DFT results

Crystal; Symmetry; System; Method; Computed band-gap energy [eV]; measured
tetragonal Li₂TaNbO₆; P4/m, #83; at 8 GPa; GW (G₀W₀@PBE); 3.24; -
InAlN2; P3m1; -2% biaxial strain in the (10-10) plane; DFT (PBEsol); 0.99; Al0.5In0.5N (alloy, wurtzite, P63mc): optical gap 2.56 eV (film, sputtered on sapphire, degenerate n-type 10^20-10^21 cm-3, Burstein-Moss shifted)
monoclinic Cd₄ZnHgTe₆; Pm, #6; +0.75% uniaxial strain along [010]; HSE06@PBE; 1.11; -
B3 magnesium oxide; -; -; GW (G₀W₀@PBE); 5.77; MgO (Fm-3m): band gap 7.8 eV (direct)